First-principles data

compound, symmetry, theory, remark, highest phonon wavenumber at q = 0 (without LO–TO splitting) [cm-1]
β-zirconium monosilicide, "Cmcm, #63", r²SCAN, without LO-TO splitting, 400